Relaxed structures from a DFT study of interstitial C at the 30° Shockley partial in Ge (Fd-3m)

They can include metastable forms and reference structures, such as a clean host or a free molecule. Learned potentials proposed many of the starting structures, and made any amorphous part.

The defect in the perfect supercell (CGe576), relaxed in r2SCAN:
577
Lattice="20.8635 -19.6703 0 20.8635 19.6703 0 0 0 16.0607" pbc="T T T"
Ge 20.868 -17.212 -0.001
Ge 23.189 -16.385 -0.002
Ge 16.228 -13.945 -0.001
Ge 18.546 -13.122 0
Ge 11.594 -10.659 0
Ge 18.546 -10.663 0
Ge 13.911 -9.84 0
Ge 20.863 -9.839 0
Ge 13.906 -7.381 0
Ge 20.844 -7.38 0.002
Ge 27.694 -7.353 0.04
Ge 9.274 -6.556 0
Ge 16.222 -6.562 0
Ge 23.153 -6.552 0.007
Ge 9.272 -4.097 0.001
Ge 16.222 -4.104 0.001
Ge 23.163 -4.094 0.003
Ge 30.072 -3.991 0.04
Ge 4.638 -3.272 0
Ge 11.589 -3.278 0
Ge 18.538 -3.281 0.001
Ge 25.476 -3.264 0.008
Ge 4.641 -0.813 0
Ge 11.591 -0.82 0.001
Ge 18.543 -0.824 0.001
Ge 25.487 -0.807 0.003
Ge 39.407 -0.827 -0.001
Ge -0.001 0 -0.001
Ge 6.957 0.009 -0.001
Ge 13.911 -0.008 0.002
Ge 20.859 0.001 0.001
Ge 27.801 0.022 0.007
Ge 13.917 2.447 0.005
Ge 6.963 2.469 -0.001
Ge 20.864 2.459 0.001
Ge 27.812 2.475 0.003
Ge 16.233 3.27 0.002
Ge 23.18 3.283 0.001
Ge 30.136 3.276 0.001
Ge 37.088 3.264 -0.001
Ge 16.24 5.727 0.003
Ge 23.186 5.741 0.001
Ge 30.139 5.735 0
Ge 11.628 6.51 0.024
Ge 18.555 6.553 0.002
Ge 25.502 6.563 0.001
Ge 32.458 6.552 0
Ge 18.562 9.011 0.003
Ge 25.506 9.02 0.001
Ge 13.968 9.796 0.047
Ge 20.876 9.836 0.002
Ge 27.823 9.837 0.001
Ge 20.88 12.295 0.005
Ge 27.822 12.295 0.001
Ge 16.286 13.097 0.024
Ge 23.193 13.118 0.002
Ge 23.185 15.577 0.001
Ge 11.664 8.951 0.069
Ge 13.996 12.25 0.068
Ge 29.956 -6.431 0.152
Ge 19.707 -16.396 2.006
Ge 19.71 -13.937 2.006
Ge 26.669 -13.924 2.005
Ge 15.07 -13.122 2.007
Ge 22.03 -13.114 2.005
Ge 15.069 -10.662 2.007
Ge 22.03 -10.656 2.005
Ge 28.984 -10.642 2.007
Ge 10.436 -9.837 2.008
Ge 17.386 -9.843 2.007
Ge 24.35 -9.831 2.004
Ge 10.432 -7.378 2.007
Ge 17.377 -7.385 2.008
Ge 24.291 -7.374 2.026
Ge 31.302 -7.38 1.999
Ge 12.747 -6.559 2.006
Ge 19.69 -6.56 2.01
Ge 33.624 -6.565 2.01
Ge 5.797 -4.094 2.008
Ge 12.747 -4.1 2.008
Ge 19.694 -4.102 2.009
Ge 26.629 -4.079 2.021
Ge 33.605 -4.108 2.007
Ge 8.114 -3.274 2.008
Ge 15.064 -3.284 2.008
Ge 22.008 -3.275 2.011
Ge 35.927 -3.292 2.004
Ge 1.16 -0.818 2.007
Ge 8.115 -0.815 2.007
Ge 15.068 -0.827 2.01
Ge 22.015 -0.818 2.009
Ge 28.956 -0.776 2.026
Ge 35.929 -0.833 2.005
Ge 3.479 0.005 2.007
Ge 10.432 0.005 2.006
Ge 17.384 -0.004 2.008
Ge 24.33 0.009 2.011
Ge 31.293 -0.013 2.004
Ge 38.247 -0.008 2.006
Ge 31.297 2.449 2.005
Ge 3.482 2.463 2.007
Ge 10.436 2.465 2.006
Ge 17.39 2.453 2.01
Ge 24.339 2.466 2.009
Ge 38.251 2.451 2.007
Ge 5.801 3.286 2.006
Ge 12.763 3.256 2.021
Ge 19.706 3.278 2.009
Ge 26.655 3.29 2.011
Ge 33.615 3.267 2.005
Ge 12.778 5.705 2.028
Ge 19.713 5.735 2.01
Ge 26.661 5.746 2.009
Ge 33.616 5.728 2.006
Ge 15.093 6.531 2.023
Ge 8.125 6.567 2.004
Ge 22.028 6.56 2.009
Ge 28.981 6.557 2.008
Ge 15.117 8.983 2.038
Ge 22.033 9.018 2.01
Ge 28.983 9.015 2.007
Ge 10.443 9.829 2.01
Ge 17.421 9.824 2.024
Ge 24.348 9.842 2.008
Ge 17.428 12.281 2.029
Ge 24.349 12.299 2.01
Ge 19.733 13.112 2.022
Ge 26.665 13.117 2.009
Ge 19.703 15.569 2.007
Ge 22.021 16.394 2.007
Ge 26.588 -6.536 2.053
Ge 28.933 -3.221 2.053
Ge 20.866 -17.213 4.015
Ge 23.185 -16.391 4.015
Ge 16.231 -13.94 4.015
Ge 23.187 -13.932 4.015
Ge 18.549 -13.119 4.014
Ge 25.506 -13.11 4.014
Ge 11.594 -10.66 4.015
Ge 18.548 -10.661 4.014
Ge 25.503 -10.651 4.016
Ge 13.911 -9.841 4.015
Ge 20.865 -9.838 4.014
Ge 27.821 -9.831 4.017
Ge 13.902 -7.382 4.014
Ge 20.84 -7.38 4.022
Ge 27.81 -7.372 4.017
Ge 9.277 -6.556 4.015
Ge 16.216 -6.565 4.012
Ge 23.148 -6.552 4.031
Ge 30.134 -6.556 4.011
Ge 9.272 -4.096 4.015
Ge 16.221 -4.108 4.014
Ge 23.163 -4.093 4.02
Ge 30.129 -4.093 4.017
Ge 37.088 -4.106 4.015
Ge 4.637 -3.274 4.015
Ge 11.589 -3.277 4.015
Ge 18.535 -3.283 4.014
Ge 25.476 -3.263 4.025
Ge 32.451 -3.284 4.017
Ge 4.638 -0.816 4.015
Ge 11.59 -0.818 4.015
Ge 18.542 -0.826 4.014
Ge 25.487 -0.806 4.02
Ge 32.452 -0.826 4.016
Ge 39.408 -0.824 4.015
Ge 0 -0.001 4.015
Ge 6.956 0.005 4.015
Ge 13.912 -0.012 4.021
Ge 20.856 0.002 4.014
Ge 27.801 0.027 4.031
Ge 34.772 -0.008 4.014
Ge 13.919 2.443 4.026
Ge 6.958 2.464 4.015
Ge 20.865 2.459 4.014
Ge 27.812 2.48 4.023
Ge 34.774 2.45 4.015
Ge 9.277 3.284 4.015
Ge 16.236 3.265 4.023
Ge 23.18 3.285 4.014
Ge 30.138 3.275 4.014
Ge 37.092 3.272 4.015
Ge 9.28 5.744 4.015
Ge 16.246 5.72 4.028
Ge 23.188 5.742 4.014
Ge 30.14 5.734 4.014
Ge 18.56 6.55 4.022
Ge 11.601 6.557 4.015
Ge 25.503 6.568 4.013
Ge 32.459 6.551 4.015
Ge 11.602 9.02 4.024
Ge 18.571 9.007 4.028
Ge 25.508 9.024 4.013
Ge 13.925 9.825 4.019
Ge 20.883 9.835 4.023
Ge 27.826 9.837 4.015
Ge 13.91 12.284 4.024
Ge 20.884 12.293 4.026
Ge 27.826 12.296 4.014
Ge 16.232 13.106 4.015
Ge 23.196 13.118 4.021
Ge 23.183 15.576 4.015
Ge 18.543 16.388 4.015
Ge 19.706 -16.395 6.023
Ge 19.708 -13.937 6.023
Ge 26.665 -13.928 6.023
Ge 15.071 -13.12 6.023
Ge 22.026 -13.115 6.023
Ge 15.07 -10.662 6.023
Ge 22.023 -10.656 6.023
Ge 28.984 -10.649 6.026
Ge 10.437 -9.838 6.023
Ge 17.387 -9.842 6.023
Ge 24.34 -9.833 6.023
Ge 10.432 -7.379 6.023
Ge 17.366 -7.384 6.022
Ge 24.331 -7.375 6.022
Ge 31.289 -7.372 6.032
Ge 12.747 -6.559 6.023
Ge 19.675 -6.559 6.02
Ge 33.615 -6.566 6.034
Ge 26.651 -6.55 6.022
Ge 5.797 -4.094 6.023
Ge 12.746 -4.101 6.023
Ge 19.689 -4.101 6.022
Ge 26.647 -4.091 6.022
Ge 33.611 -4.107 6.026
Ge 8.114 -3.274 6.023
Ge 15.066 -3.292 6.023
Ge 22.001 -3.271 6.021
Ge 28.967 -3.275 6.023
Ge 35.929 -3.286 6.024
Ge 1.16 -0.819 6.023
Ge 8.115 -0.815 6.023
Ge 15.072 -0.838 6.022
Ge 22.011 -0.814 6.022
Ge 28.971 -0.813 6.022
Ge 35.931 -0.827 6.023
Ge 3.478 0.003 6.023
Ge 10.433 0.003 6.023
Ge 17.387 -0.012 6.023
Ge 24.325 0.015 6.021
Ge 31.293 -0.002 6.024
Ge 38.249 -0.005 6.023
Ge 17.397 2.443 6.024
Ge 3.481 2.461 6.023
Ge 10.435 2.463 6.024
Ge 24.336 2.471 6.022
Ge 31.296 2.456 6.023
Ge 38.251 2.453 6.023
Ge 5.799 3.283 6.023
Ge 12.755 3.277 6.025
Ge 19.711 3.273 6.024
Ge 26.649 3.305 6.021
Ge 33.615 3.272 6.023
Ge 12.757 5.739 6.026
Ge 19.721 5.729 6.024
Ge 33.617 5.731 6.023
Ge 26.659 5.756 6.022
Ge 8.12 6.562 6.024
Ge 15.079 6.551 6.026
Ge 22.034 6.558 6.024
Ge 28.982 6.556 6.023
Ge 15.078 9.01 6.03
Ge 22.044 9.015 6.024
Ge 28.983 9.015 6.023
Ge 10.441 9.838 6.034
Ge 17.398 9.83 6.026
Ge 24.356 9.841 6.024
Ge 17.388 12.289 6.026
Ge 24.36 12.298 6.023
Ge 19.709 13.112 6.025
Ge 26.673 13.118 6.023
Ge 19.704 15.57 6.024
Ge 22.022 16.393 6.024
Ge 20.866 -17.213 8.031
Ge 23.184 -16.391 8.031
Ge 16.23 -13.94 8.031
Ge 23.187 -13.932 8.031
Ge 18.549 -13.119 8.031
Ge 25.505 -13.11 8.032
Ge 11.594 -10.66 8.031
Ge 18.547 -10.661 8.032
Ge 25.503 -10.651 8.031
Ge 13.911 -9.84 8.031
Ge 20.864 -9.838 8.031
Ge 27.82 -9.829 8.032
Ge 13.903 -7.382 8.032
Ge 20.834 -7.381 8.02
Ge 27.813 -7.371 8.027
Ge 9.277 -6.556 8.032
Ge 16.218 -6.564 8.033
Ge 23.139 -6.551 8.008
Ge 9.272 -4.097 8.031
Ge 16.221 -4.107 8.032
Ge 23.16 -4.092 8.023
Ge 30.129 -4.096 8.027
Ge 37.089 -4.105 8.033
Ge 4.638 -3.274 8.031
Ge 11.589 -3.278 8.031
Ge 18.536 -3.283 8.031
Ge 25.473 -3.261 8.017
Ge 32.45 -3.283 8.033
Ge 4.638 -0.815 8.031
Ge 11.59 -0.819 8.031
Ge 18.542 -0.826 8.032
Ge 25.485 -0.804 8.023
Ge 32.452 -0.825 8.031
Ge 39.408 -0.824 8.032
Ge 0 -0.001 8.031
Ge 6.956 0.005 8.031
Ge 13.913 -0.016 8.024
Ge 20.857 0.001 8.031
Ge 27.796 0.035 8.008
Ge 34.772 -0.008 8.033
Ge 13.921 2.437 8.02
Ge 6.958 2.464 8.032
Ge 20.865 2.458 8.032
Ge 27.81 2.485 8.02
Ge 34.774 2.451 8.032
Ge 9.277 3.284 8.032
Ge 16.236 3.264 8.026
Ge 23.18 3.285 8.031
Ge 30.138 3.276 8.032
Ge 37.092 3.272 8.031
Ge 9.28 5.744 8.033
Ge 16.247 5.72 8.023
Ge 23.188 5.742 8.033
Ge 30.141 5.735 8.032
Ge 18.561 6.549 8.026
Ge 11.6 6.559 8.036
Ge 25.503 6.567 8.033
Ge 32.459 6.552 8.031
Ge 11.598 9.025 8.049
Ge 18.571 9.007 8.023
Ge 25.509 9.023 8.033
Ge 13.923 9.827 8.041
Ge 20.883 9.835 8.026
Ge 27.826 9.837 8.032
Ge 13.904 12.286 8.049
Ge 20.89 12.293 8.02
Ge 27.825 12.296 8.032
Ge 16.229 13.106 8.036
Ge 23.2 13.118 8.025
Ge 23.184 15.576 8.031
Ge 18.544 16.388 8.032
Ge 30.141 -6.561 8.058
Ge 19.706 -16.395 10.04
Ge 19.709 -13.937 10.04
Ge 26.668 -13.925 10.041
Ge 15.07 -13.121 10.039
Ge 22.029 -13.114 10.04
Ge 15.069 -10.662 10.039
Ge 22.028 -10.656 10.041
Ge 28.983 -10.643 10.042
Ge 10.437 -9.837 10.039
Ge 17.387 -9.843 10.039
Ge 24.347 -9.831 10.041
Ge 10.433 -7.378 10.04
Ge 17.377 -7.384 10.038
Ge 24.276 -7.374 10.011
Ge 12.748 -6.559 10.039
Ge 19.691 -6.56 10.035
Ge 26.567 -6.534 9.975
Ge 5.797 -4.095 10.039
Ge 12.747 -4.1 10.039
Ge 19.694 -4.102 10.037
Ge 26.624 -4.075 10.021
Ge 33.605 -4.108 10.042
Ge 8.114 -3.275 10.039
Ge 15.065 -3.284 10.039
Ge 22.008 -3.275 10.034
Ge 35.928 -3.29 10.044
Ge 28.924 -3.202 9.976
Ge 1.16 -0.818 10.039
Ge 8.115 -0.816 10.039
Ge 15.068 -0.827 10.037
Ge 22.015 -0.818 10.037
Ge 28.951 -0.763 10.012
Ge 35.929 -0.832 10.041
Ge 3.479 0.004 10.039
Ge 10.432 0.004 10.04
Ge 17.385 -0.005 10.039
Ge 24.33 0.01 10.035
Ge 31.292 -0.01 10.042
Ge 38.247 -0.007 10.04
Ge 3.482 2.463 10.039
Ge 10.436 2.463 10.04
Ge 17.391 2.452 10.038
Ge 24.339 2.466 10.037
Ge 31.297 2.451 10.041
Ge 38.251 2.451 10.04
Ge 12.766 3.248 10.024
Ge 5.8 3.286 10.04
Ge 19.707 3.277 10.038
Ge 26.655 3.29 10.036
Ge 33.615 3.269 10.041
Ge 12.782 5.694 10.011
Ge 19.713 5.735 10.038
Ge 26.661 5.746 10.038
Ge 33.616 5.729 10.04
Ge 15.093 6.532 10.027
Ge 8.123 6.566 10.043
Ge 22.029 6.56 10.039
Ge 28.982 6.557 10.039
Ge 15.115 8.985 10.022
Ge 22.033 9.017 10.039
Ge 28.983 9.015 10.04
Ge 17.421 9.823 10.027
Ge 24.348 9.841 10.039
Ge 17.44 12.281 10.011
Ge 24.349 12.299 10.038
Ge 19.741 13.112 10.024
Ge 26.665 13.117 10.039
Ge 19.704 15.57 10.04
Ge 22.022 16.394 10.04
Ge 31.293 -7.375 10.092
Ge 33.619 -6.563 10.07
Ge 10.44 9.833 10.07
Ge 29.877 -6.376 11.856
Ge 20.869 -17.211 12.048
Ge 23.189 -16.384 12.048
Ge 16.228 -13.945 12.047
Ge 23.195 -13.926 12.049
Ge 18.546 -13.122 12.047
Ge 25.516 -13.097 12.05
Ge 11.594 -10.659 12.047
Ge 18.546 -10.663 12.047
Ge 13.911 -9.84 12.046
Ge 20.863 -9.839 12.046
Ge 13.906 -7.381 12.046
Ge 20.844 -7.38 12.044
Ge 27.651 -7.352 11.994
Ge 9.274 -6.556 12.046
Ge 16.222 -6.562 12.046
Ge 23.154 -6.552 12.039
Ge 9.272 -4.097 12.046
Ge 16.223 -4.104 12.046
Ge 23.162 -4.094 12.042
Ge 37.091 -4.116 12.048
Ge 30.057 -3.952 11.995
Ge 4.638 -3.274 12.047
Ge 11.589 -3.278 12.046
Ge 18.538 -3.282 12.045
Ge 25.475 -3.263 12.037
Ge 4.639 -0.814 12.047
Ge 11.591 -0.82 12.046
Ge 18.543 -0.824 12.046
Ge 25.487 -0.806 12.042
Ge 39.409 -0.825 12.048
Ge 0.001 0.002 12.048
Ge 6.956 0.006 12.047
Ge 13.912 -0.008 12.046
Ge 20.859 0.001 12.045
Ge 27.802 0.021 12.039
Ge 34.762 -0.023 12.05
Ge 13.917 2.448 12.045
Ge 34.77 2.44 12.049
Ge 6.961 2.466 12.047
Ge 20.864 2.459 12.046
Ge 27.812 2.474 12.044
Ge 16.234 3.27 12.046
Ge 23.18 3.283 12.046
Ge 30.136 3.276 12.046
Ge 37.087 3.265 12.047
Ge 9.291 5.747 12.048
Ge 16.24 5.727 12.046
Ge 23.186 5.741 12.046
Ge 30.139 5.735 12.047
Ge 11.632 6.484 12.015
Ge 18.556 6.553 12.046
Ge 25.502 6.563 12.046
Ge 32.458 6.552 12.046
Ge 11.668 8.919 11.991
Ge 18.562 9.011 12.047
Ge 25.506 9.021 12.046
Ge 13.96 9.801 12.013
Ge 20.876 9.836 12.047
Ge 27.824 9.837 12.046
Ge 14.028 12.256 11.991
Ge 20.878 12.294 12.045
Ge 27.822 12.295 12.046
Ge 16.312 13.102 12.015
Ge 23.192 13.117 12.046
Ge 23.184 15.576 12.047
Ge 25.523 -10.638 12.055
Ge 27.848 -9.803 12.057
Ge 32.434 -3.319 12.057
Ge 32.445 -0.85 12.055
Ge 9.276 3.287 12.051
Ge 18.542 16.39 12.051
C 32.21 -8.021 13.728
Ge 30.727 -6.977 13.999
Ge 33.717 -6.883 14.045
Ge 10.776 9.848 14.046
Ge 19.695 -16.409 14.054
Ge 19.702 -13.947 14.054
Ge 26.719 -13.871 14.052
Ge 15.07 -13.121 14.054
Ge 22.022 -13.119 14.054
Ge 15.069 -10.662 14.054
Ge 22.023 -10.659 14.054
Ge 29.151 -10.488 14.053
Ge 10.435 -9.837 14.054
Ge 17.387 -9.841 14.054
Ge 24.341 -9.831 14.054
Ge 10.432 -7.378 14.054
Ge 17.378 -7.383 14.053
Ge 24.297 -7.373 14.055
Ge 12.748 -6.559 14.054
Ge 19.691 -6.559 14.053
Ge 26.598 -6.529 14.056
Ge 33.516 -4.316 14.053
Ge 5.797 -4.095 14.054
Ge 12.748 -4.1 14.054
Ge 19.695 -4.101 14.053
Ge 26.62 -4.074 14.053
Ge 35.85 -3.385 14.051
Ge 8.114 -3.275 14.054
Ge 15.066 -3.284 14.054
Ge 22.01 -3.275 14.053
Ge 28.928 -3.234 14.057
Ge 35.895 -0.897 14.052
Ge 1.169 -0.809 14.054
Ge 8.115 -0.816 14.054
Ge 15.069 -0.827 14.054
Ge 22.015 -0.817 14.053
Ge 28.956 -0.784 14.055
Ge 3.489 0.019 14.054
Ge 10.433 0.002 14.054
Ge 17.386 -0.005 14.054
Ge 24.331 0.008 14.053
Ge 31.288 -0.007 14.054
Ge 38.221 -0.042 14.053
Ge 38.236 2.427 14.053
Ge 3.501 2.485 14.053
Ge 10.438 2.461 14.054
Ge 17.391 2.452 14.055
Ge 24.338 2.466 14.054
Ge 31.295 2.453 14.054
Ge 5.825 3.322 14.053
Ge 12.762 3.264 14.057
Ge 19.707 3.277 14.054
Ge 26.654 3.289 14.054
Ge 33.613 3.27 14.054
Ge 12.771 5.716 14.054
Ge 19.712 5.735 14.054
Ge 26.66 5.745 14.054
Ge 33.616 5.729 14.054
Ge 15.084 6.548 14.055
Ge 22.028 6.559 14.054
Ge 28.98 6.557 14.054
Ge 8.187 6.671 14.05
Ge 15.086 9.006 14.056
Ge 22.033 9.017 14.055
Ge 28.981 9.015 14.054
Ge 17.403 9.828 14.055
Ge 24.349 9.839 14.054
Ge 17.417 12.286 14.054
Ge 24.348 12.297 14.055
Ge 19.726 13.114 14.057
Ge 26.664 13.116 14.054
Ge 19.71 15.573 14.054
Ge 22.028 16.401 14.054
Ge 27.85 -9.805 16.049
Ge 32.436 -3.321 16.049
Ge 23.196 -13.927 16.057
Ge 25.517 -13.098 16.056
Ge 25.525 -10.639 16.052
Ge 37.083 -4.12 16.057
Ge 32.447 -0.851 16.053
Ge 34.764 -0.025 16.056
Ge 34.77 2.439 16.058
Ge 9.278 3.293 16.056
Ge 9.292 5.755 16.057
Ge 18.538 16.386 16.057
